First-principles data

BaInRh₂ in R-3m, No. 166 was studied in DFT-PBEsol (remark: without LO-TO splitting), where its highest zone-center phonon frequency equals 214 cm⁻¹.

Within SevenNet-0 (machine-learned potential), MgYScAu2 in I-4m2 (remark: without LO-TO splitting) is found to have a highest zone-center phonon frequency of 256 cm⁻¹.

Al₃Rh in Pm-3n, No. 223 was studied in SOGGA11 (remark: without LO-TO splitting), where its highest zone-center phonon frequency equals 547 cm⁻¹.

Within DFT-PBEsol, BaPtTe in I41md (remark: without LO-TO splitting) is found to have a highest zone-center phonon frequency of 167 cm⁻¹.